Simulation summary

[r²SCAN+rVV10] adsorbed Ni(CO)₄ on alpha-cristobalite SiO₂(101), 4.9 single SiOH/nm², coverage 0.61 per nm², intact (remark: this method missed its lab check): adsorption energy (negative if bound) = -0.50 eV
[RPBE//r²SCAN+rVV10] hydrogen-terminated Si(001)-2×1 surface, in-plane strain −3.0% (positive = tensile), reaction Si2H6(g) + H* → SiH3* + SiH4(g) (exchange with a surface group; the molecule's Si atom gives one of its own H atoms to the leaving group, and takes the surface's) at a surface Si atom, 2.22 nm² cell (remark: not checked against measurements): activation barrier (from the adsorbed state) = 1.50 eV, transition-state energy (relative to the separated reactants) = 1.93 eV, reverse barrier (from the adsorbed products) = 1.91 eV, overall barrier (largest rise from any state to a later one, desorption included) = 1.93 eV
[DFT-LDA] polar orthorhombic (Pca21) HfO₂, (101) film at -2% biaxial strain, single domain, axis 1 the long one and 3 along the polarization as counted from fluorite (remark: not checked against measurements): piezoelectric constant d33,f of a clamped film (along its normal) = -4.19 pm/V
[r²SCAN] cubic scandium trialuminide (space group Pm3̄m), Au_Al: Bader charge of Au = -2.21 e, magnetic moment of Au = 0.0 μB, relaxation volume = 0.8 Å³, shortest Au-Al distance = 2.85 Å, shortest Au-Sc distance = 2.95 Å